First-principles data

VMnC (P4/mmm) by DFT-r2SCAN => theoretical band gap 0.00 eV
WReFe2Pt4 (P4/mmm) by DFT-r2SCAN => theoretical band gap 0.00 eV